When an O atom (bonded to 2 In and 1 Ga; 1.64 Å from the defect) at interstitial H (charge -1; as a hydroxyl; nearest metals Zn at 2.5 Å, Ga at 2.6 Å, In at 2.8 Å, In at 2.9 Å and In at 3.0 Å) in amorphous InGaZnO_x (In/Ga/Zn molar ratio 2/3/1) is calculated with r2SCAN (remark: not checked against measurements; a learned potential made the glass; metals trap two of the electrons, and in HSE06 such forms are almost never as stable as charge +1; includes a lasting rearrangement of the glass; without the cell's charged background, about 0.2 eV higher per unit of positive charge; with the core hole its sign may differ), the initial-state O 1s core-level binding energy shift relative to the O average in the defect-free film is -0.17 eV and the initial-state O 1s core-level binding energy shift relative to the same atom in the defect-free structure is 0.32 eV.
When an extra In atom in ordinary-density amorphous SiO₂ built by bond switching (charge 0, mean over cells' lowest sites) is calculated with PBEsol on r²SCAN geometries (remark: not checked against measurements; the glass is a bond-switching model), the heat of solution relative to bulk In is 2.46 eV and the E_sol (ref. free In atom) is -0.27 eV.